First-principles data

r2SCAN+rVV10 predicts that the etch step (*N)2(*NH)Zr(NH2) + HF(g) + H2O(g) → (*N)2(*NH)ZrF + H2O(g) + NH3(g) (HF replacing NH2, with H2O as the proton's relay; Zr in place of the reacting Si atom; the site also has a dative bond to *NH) on β-Si3N4(0001) (NH2: 6.0 nm⁻², NH: 6.0 nm⁻²) (computational cell spanning 1.50 nm² in the surface plane) (remark: the saddle covers only a later part of the step; the saddle may be that of another motion; charges from the smooth valence density) has an AIM atomic charge of the reacting Zr at the TS geometry of 2.48 e, an AIM atomic charge of the reacting N at the TS geometry of -1.27 e, an AIM atomic charge of the reacting F at the TS geometry of -0.79 e and an AIM atomic charge of the reacting O at the TS geometry of -1.31 e.